rSCAN predicts that AlGaN2 [P3m1] (remark: doubtful: it includes the strain energy of another functional's geometry) has a formation energy of -1.19 eV/atom.
r²SCAN gives VNbO₄(100) surface [#113] (film 7.0 angstroms in thickness) a ⟨dNN⟩ of 1.887 Å, a slab thickness between the outermost nuclei of 6.659 Å and a minimum interatomic distance of 1.846 Å.
MACE-MPA-0 (machine-learned potential) gives CrNi₅ [#38] a formation energy of 0.03 eV/atom.
HSE predicts that V substituting for Ti in ZrTi2Mo [P4/mmm] (1 in 16) (remark: doubtful: the cells may differ in a second way, such as a distortion that only some of them made, so their differences needn't come from the stated change) has a near-Fermi-level density of states (DOS, window half-width ≈ 0.4 eV) of 0.933 states/eV per atom.